{"formula": "Ga₃AlP₄", "sg": "P4̄3m", "case": "Ce_Ga center, ordered alloy", "xc": "HSE06", "r_min(Ce–P), charge state q = 0 [Å]": 2.72, "magnitude of the Ce displacement from its lattice site for defect charge 0 [Å]": 0.16}